cubic indium oxide, Hf incorporated on the In sublattice neighboring Zn incorporated on the In sublattice, lowest-energy configuration for each charge state
functional: r2SCAN
remark: not checked against measurements
relaxation volume of the defect with charge 0: -5.8 Å³
lowest (most negative or least positive) strain derivative of the formation energy among defect orientations, (001) biaxial tension, q = 0: 56 meV/%
max. slope of formation energy vs. (001) biaxial tensile strain across orientational variants of the defect, charge 0: 73 meV/%
dE_f/dε for uniaxial stress ∥ [110] (ε > 0 in tension, q = 0, min. over orientations): 16 meV/%
rate of change of the formation energy with uniaxial-stress tensile strain along [110], q = 0, highest value over orientations: 34 meV/%

ordered Hf0.5Zr0.5O2 (space group #7), La incorporated on the Hf sublattice neighboring an O vacancy defect, polar orthorhombic phase, Hf and Zr in alternate (001) planes, charge 0, spin 1/2, on the O site with 2 Hf and 1 Zr at a mean 2.11 Å, about C1 symmetry, nucleus: O with 2 Hf at 2.08 to 2.33 Å and 2 Zr at 2.17 to 2.23 Å, 2.23 Å from the atom with the most spin
functional: PBEsol on HSE06 geometries
a_iso(¹⁷O): -11.2 MHz
uniaxial hyperfine constant b of the oxygen-17 nucleus (A∥ = a + 2b): -4.40 MHz
atomic spin population (Voronoi partitioning): 0.073 electrons

fluorinated m-HfO2(-111) slab with F coverage of 18.3 nm⁻², one impact of a neutral 25 eV F atom, normal incidence at 0 K, aimed 0.1 Å off the highest Hf, the path missing an F 1.8 Å above the top by 0.54 Å and a top-level Hf by 0.10 Å
functional: PBEsol on r²SCAN geometries
remark: not checked against measurements; one trajectory, not a mean
net energy change after the F impact: relaxed slab with the F plus whatever left it at rest, minus pristine slab plus free F: 1.69 eV

β-Si3N4(0001) surface with 6.0 NH2 and 6.0 NH groups per nm², etch step (*N)2TiF2 + HF(g) + H2O(g) → (*N)TiF3 + *NH + H2O(g) (HF breaking the Ti-N back bond, with H2O as the proton's relay; once the site has reacted with 1 HF; Ti in place of the reacting Si atom; the site also has a dative bond to *NH2), 1.50 nm^2 surface supercell
functional: r²SCAN+rVV10
remark: not checked against measurements
overall reaction energy, separated reactants to separated products: -0.97 eV
reaction energy from the separated reactants to the adsorbed products, before desorption: -1.52 eV

Ta-site Mg in amorphous Ta39Al14N47, arithmetic mean over sites
functional: r2SCAN
remark: a learned potential made the glass
Bader partial charge of magnesium: 1.68 e
V_Bader(Mg): 5.0 Å³
Mg magnetic moment: 0 μ_B
dNN of Mg: 2.10 Å

beta-gallium oxide, C incorporated on the O sublattice neighboring Fe incorporated on the Ga sublattice, charge +3, spin 2, on the Ga site with 6 O at a mean 2.00 Å and the O site with 3 Ga at a mean 1.87 Å, about Cs symmetry, nucleus: O with 1 C at 1.29 Å and 1 Ga at 1.96 Å, 2.71 Å from the atom with the most spin, mean of 2 alike
functional: HSE06
oxygen-17 hyperfine interaction tensor eigenvalue closest to zero: -1.47 MHz
principal component of A(¹⁷O) with the second-largest magnitude: -1.58 MHz
oxygen-17 hyperfine interaction tensor eigenvalue farthest from zero: -5.38 MHz
core-polarization contribution to the ¹⁷O isotropic hyperfine coupling constant: 0.69 MHz

α-cristobalite SiO2(101) with 4.9 NH2 per 100 Å², etch step (*O)3Si(OH) + H2O(g) → (*O)2Si(OH)2 + *OH (H2O breaking the Si-O back bond, with a neighbouring group of the surface as the proton's relay), supercell cross-section 1.63 nm²
functional: HSE06-D3(BJ)//r²SCAN+rVV10 with a CCSD(T) cluster correction
remark: r2SCAN+rVV10 missed its lab check on barriers; a higher saddle may lie on the way; the surface is metastable, as it has a lower form
Ea (from the adsorbed state): 1.92 eV
transition-state energy minus the sum of the isolated reactant energies: 1.42 eV
reverse barrier height: 1.32 eV

wurtzite gallium nitride (space group #186), Cd incorporated on the Ga sublattice neighboring Mn incorporated on the Ga sublattice, charge -1, spin 2, about Cs symmetry, nucleus: Ga with 4 N at 1.91 to 1.95 Å, 3.21 Å from the atom with the most spin, mean of 2 alike
functional: DD-PBE0 on HSE06 geometries
⁶⁹Ga quadrupole coupling constant: -11.5 MHz
atomic spin population (Voronoi partitioning): 0.007 electrons

amorphous mixed oxide of indium, gallium and zinc in the atomic proportions 3:2:1, O atom (bonded to 3 In and 1 Ga at 1.94 to 2.22 Å), sample 5, generated by quenching, no defect introduced
functional: r²SCAN with semicore states
remark: such values missed their lab check; a learned potential made the glass
¹⁷O C_Q: 2.69 MHz

gaseous PtCl(tmeda), name: chloro(tetramethylethylenediamine)platinum
functional: ωB97M-V//ωB97X-D3(BJ)
remark: not checked against measurements
adiabatic IE: 5.93 eV

clean Rh(111), S atom (in CH3S; bonded to C, and to 3 Rh of the surface) of reacted MeSH (split into CH3S (on Rh) and H (on Rh)), θ = 1.01 nm⁻²
functional: r²SCAN+rVV10
remark: other products may be lower
S–C bond length: 1.81 Å
smallest r(S–Rh) to a substrate atom: 2.21 Å
max. S-Rh bond length (adsorbate-substrate): 2.22 Å
height above the topmost non-hydrogen atom of the adsorbate-free surface: 1.6 Å

elementary step HfI4(ads) + SiCl3(ads) → HfI3(ads) + SiCl3I(ads) on Si-terminated HfSi(210) (b < c < a axis setting)
functional: r²SCAN+rVV10//rev-vdW-DF2
remark: this method puts whole depositions too far uphill; an adsorbate has partly split
reaction energy with each species adsorbed separately: 1.00 eV